Al7As5Sb2 (space group I-4m2), P_Sb center, 1 in every 4 substituted; r2SCAN0; calculated largest eigenvalue gap in the neighborhood of the Fermi level: 2.412 eV; calculated HOMO-LUMO energy gap ΔEHL: 2.412 eV
Pt14VTa (space group P4/mmm), neutral vanadium-on-platinum antisite defect (site 5 of 5), 32 atoms per supercell; DFT (r2SCAN); average DOS within approximately ±0.4 eV of the Fermi level: 0.825 states/eV per atom; spin polarization near EF: 17.88 %; maximum spin magnetic moment on a single atom: 1.507 μ_B
Co8Ni2Pt (space group C2/m); PET-OMat-S (machine-learned potential); bulk modulus: 160 GPa
Al2InPd8(100) slab (space group C2/m), film thickness 6.4 Å; DFT (r2SCAN); specific surface energy: 1.74 J m⁻²
InGa6As6Sb (space group Cm), Cd substituting for Ga (site 5 of 6), 1 in 18; SevenNet-l3i5 (machine-learned potential); substitution energy: 0.43 eV
CaGa4O7 (space group C2/c), W substituting for Ga (site 2 of 2), 1 in 8; DFT-PBEsol; cell spin magnetic moment: 1 μ_B; maximum spin magnetic moment on a single atom: 0.406 μ_B
CdCu2GeSe4(110) slab (space group Pmn21), film thickness 10.4 Å; r2SCAN+rVV10; specific surface energy: 0.39 J m⁻²
VNb2C2, slab model of the (001) surface, approximately 11 Å thick, indexed in the ordered unit cell, with Ta on the outermost V sites; DFT-PBEsol; ⟨dNN⟩: 2.045 Å; out-of-plane distance between the outermost atoms: 10.02 Å; first-neighbor distance from a substitutional site to the film's host atoms: 1.968 Å
CsO4Br(001) slab (space group I41/amd), film thickness 11.1 Å; HSE12s; conduction band minimum below the vacuum level: 2.61 eV
Al2BP2As (space group I-4m2), (100) surface, 9.1 Å film; DFT (r2SCAN); ionization energy: 5.14 eV
In6PSb5 (space group C2), (100) surface, 6.8 Å film; hybrid DFT (HSE06); calculated Eg^dir: 0.823 eV
Ag4Pd5Pt (space group P4/mmm), Pt_Ag^{×} center (site 2 of 2), 40-atom host supercell, chemical potentials taken from the elemental phases; DFT (r2SCAN); E_form: 0.13 eV
Mn2Rb3Br7 (space group I4/mmm), v_Rb^{×} center (12-fold site), 24 atoms per supercell; DFT-PBEsol (remark: not the ground state); cell spin magnetic moment: 19 μ_B; maximum spin magnetic moment on a single atom: 4.305 μ_B
ordered In0.75Al0.25As (space group Cm), Ti_Al center (site 2 of 2), 1 in every 6 substituted; r2SCAN+rVV10; cell spin magnetic moment: 1 μ_B; maximum spin magnetic moment on a single atom: 0.869 μ_B
Hf2Nb2Se3STe4 (space group P1); vdW-DF3-opt1 (remark: doubtful: it includes the strain energy of another functional's geometry); formation energy: -0.87 eV atom⁻¹
Nb2Cu3Al (space group P63/mmc), neutral Cu vacancy, 36-atom cell; DFT (r2SCAN); average DOS within approximately ±0.4 eV of the Fermi level: 0.790 states/eV per atom; spin polarization near EF: -38.34 %; cell spin magnetic moment: 10.43 μ_B; maximum spin magnetic moment on a single atom: 0.647 μ_B